Simulation summary

r2SCAN+rVV10 run on BiZr₄Te₃ in P-6m2 finished: shear modulus G = 66 GPa, modulus of elasticity in tension = 163 GPa
HSE run on LaPdSbO₆ in P312 finished: calculated minimum direct band gap = 3.56 eV, calculated band gap with SOC = 3.50 eV